Computed values

Mo substituting for Si at the (211) twin boundary in C11b MoSi2 (one antisite atom per 0.85 nm²) was studied in RPBE (remark: not checked against measurements), where its segregation energy from a substitutional site in bulk MoSi2 (negative if bound) (most stable site) equals -2.97 eV.